Calculated properties

We ran r2SCAN on Ca3Mg5C16 (Fmmm) (remark: doubtful: the cell and its end members may not have kept one structure) and found that its mixing energy relative to MgC2 and CaC2 in the P42/mnm structure is 17.27 meV atom⁻¹.